First-principles data

Task: estimate the LDA result for monoclinic In₂BNP₂ [Cm] (on the lattice of Ga2BNP2).
Answer: density of states N(E) averaged over approximately E_F ± 0.2 eV 0.060 states/eV per atom